Computed values

rev-vdW-DF2 gives Al(CH3)2Cl* + ZrF4* → Al(CH3)2ClF* + ZrF3* over Al-terminated ZrAl3(110) in the D0_23 structure (remark: this method missed its lab check; only an estimate, as no saddle converged; further bonds break past the saddle) a reaction barrier referenced to the separately adsorbed reactants of 1.39 eV.
r²SCAN+rVV10 gives the reaction GeCl3* + H* → GeCl2* + HCl(g) (elimination from an adsorbed fragment; the group's Cl leaves with the other site's H, and its Ge atom bonds to that site) at two bonded surface atoms (Ge-GeCl3 and Ge-H) on otherwise passivated Si(110):H surface (simulation cell of area 1.25 nm²) a ZPVE correction to the reaction energy to the separated products of -0.06 eV.